Simulation summary

Calculations on monoclinic Nb16Y2C9 (space group #12) (close dopant pair) with DFT (r2SCAN) yield a density of states within about 0.4 eV of the Fermi level of 0.509 states/eV per atom and an interaction energy of the pair (negative for attraction) of -0.122 eV.
Calculations on tetragonal La4Mg3Ge (110) (space group #123) (d_slab = 11.1 Å) with hybrid DFT (HSE06) (remark: doubtful: it includes the strain energy of another functional's geometry) yield a surface energy of 0.81 J/m2.
With RPA@r2SCAN, we obtain for HgPbTe2 (space group P4/mmm) an energy of mixing from PbTe and HgTe in the Fm-3m structure of 57.89 meV/atom.
Calculations on orthorhombic Rh7CuNb8 (space group #69) (close dopant pair) with MACE-MPA-0 (machine-learned potential) yield an interaction energy of the pair (negative for attraction) of -0.062 eV.
Calculations on cubic CoNbSi (space group #216) with HISS yield a calculated widest gap near the Fermi level of 1.862 eV and a calculated gap between filled and empty levels of 1.862 eV.
With EAM (force field), we obtain for monoclinic Ni2Pt4Co3 (space group #12) a bulk modulus of 217 GPa.
Calculations on rhombohedral Ga2InLa4 (space group #166) with DFT (PBEsol) yield a density of states within about 0.4 eV of the Fermi level of 0.929 states/eV per atom.
With DFT (LDA), we obtain for a Si dopant on a Sb site (site 4 of 6) in monoclinic Al3GaIn2Sb6 (space group #6) (on 1 of 24 sublattice sites) (remark: doubtful: it includes the strain energy of another functional's geometry) a substitution energy of 0.94 eV.